First-principles data

* ordered GaP<sub>0.4</sub>Sb<sub>0.6</sub> [I-4m2, tetragonal]: PET-MAD-S 1.6 (machine-learned potential) elastic constant C<sub>44</sub> 47.65 GPa, Hill-averaged Poisson ratio 0.241, Vickers hardness predicted by an empirical model 5.524 GPa, longitudinal wave speed c<sub>L</sub> in a polycrystal 4.579 km/s, transverse elastic wave velocity in the polycrystal 2.675 km/s, elastic Debye temperature θ<sub>D</sub> 301.3 K
* Hf<sub>2</sub>N<sub>2</sub>Se [Immm, orthorhombic]: PET-MAD-S 1.6 (machine-learned potential) (remark: without LO-TO splitting) highest optical phonon frequency at Γ 663 cm-1
* Ti<sub>3</sub>Mn<sub>2</sub>Fe [P4/mmm, tetragonal]: r²SCAN (remark: doubtful) atomic volume 13.6 Å³ per atom
* Ta<sub>2</sub>BeNb<sub>3</sub> [R-3m, rhombohedral]: LDA electronic density of states near the Fermi level (within about 0.2 eV) 0.952 states/eV per atom
* PtNiGe<sub>2</sub>Si<sub>2</sub> [R-3m, rhombohedral], ε_[0001] = +2.4%, uniaxial: HSE06 (remark: without LO-TO splitting) highest optical phonon frequency at Γ 297 cm-1
* TaNb<sub>2</sub>WP<sub>4</sub> [Pmm2, orthorhombic]: PET-OMat-S (machine-learned potential) lowest zone-centre optic mode frequency (negative when imaginary) 75.19 cm-1
* Hf<sub>3</sub>S<sub>2</sub>Se<sub>3</sub>Te [P3m1, trigonal]: LDA (VWN) calculated band gap 0.00 eV
* YScPt [P4/nmm, tetragonal]: WC electronic density of states near the Fermi level (within about 0.2 eV) 1.688 states/eV per atom
* Ca<sub>2</sub>ThTe<sub>4</sub> [Cmmm, orthorhombic]: SevenNet-0 (machine-learned potential) E<sub>form</sub> -1.48 eV per atom
* Na<sub>2</sub>CdSnS<sub>4</sub> [I-4, tetragonal]: LDA (remark: doubtful: it includes the strain energy of another functional's geometry) E<sub>form</sub> -0.84 eV per atom
* Sr<sub>2</sub>PtH<sub>4</sub> [I4/mmm, tetragonal], biaxial ε<sub>∥</sub> = +1%, (001) plane: vdW-DF3-opt1 lowest zone-centre optic mode frequency (negative when imaginary) 85.23 cm-1
* SnSiO4 [Pmmm]: PBEsol calculated band gap 1.75 eV
* Ca<sub>2</sub>OTe [P4/nmm, tetragonal]: PET-OMat-S (machine-learned potential) elastic constant C<sub>11</sub> 70.36 GPa, elastic constant C<sub>12</sub> 81.19 GPa, elastic constant C<sub>13</sub> 18.30 GPa, elastic constant C<sub>33</sub> 90.05 GPa, elastic constant C<sub>44</sub> 18.81 GPa
* MgBi2HfO6 [R3]: PBEsol E<sub>form</sub> -2.22 eV per atom
* Ga<sub>3</sub>InNAs<sub>3</sub> [Pmm2, orthorhombic]: PBEsol transverse elastic wave velocity in the polycrystal 2.609 km/s, elastic Debye temperature θ<sub>D</sub> 316.6 K
* Sc<sub>2</sub>PC [R-3m, rhombohedral]: HSE06 elastic Debye temperature θ<sub>D</sub> 570.8 K
* KCdClBr<sub>2</sub> [P2<sub>1</sub>/m, monoclinic]: PBEsol elastic Debye temperature θ<sub>D</sub> 141.3 K
* CsRb2K2H5 [C2/m]: PBEsol (remark: without LO-TO splitting) highest optical phonon frequency at Γ 720 cm-1
* Ba2Pb2P2O [I4/mmm]: GAM lowest zone-centre optic mode frequency (negative when imaginary) -69.85 cm-1
* TiCu<sub>2</sub>Al [Fm-3m, cubic], biaxial ε<sub>∥</sub> = +1.6%, (001) plane: HISS lowest zone-centre optic mode frequency (negative when imaginary) 146.9 cm-1
* Ir<sub>2</sub>NiAg<sub>2</sub> [R-3m, rhombohedral]: r²SCAN lowest zone-centre optic mode frequency (negative when imaginary) 49.24 cm-1
* NaICl<sub>2</sub> [P6<sub>3</sub>/mmc, hexagonal]: PBEsol (remark: without LO-TO splitting) highest optical phonon frequency at Γ 291 cm-1
* Sc<sub>2</sub>CaSnO<sub>6</sub> [R3, rhombohedral]: MACE-MPA-0 (machine-learned potential) lowest zone-centre optic mode frequency (negative when imaginary) 164.4 cm-1
* CsRb<sub>2</sub>Ir<sub>3</sub>O<sub>6</sub> [Cm, monoclinic]: r²SCAN lowest zone-centre optic mode frequency (negative when imaginary) 74.94 cm-1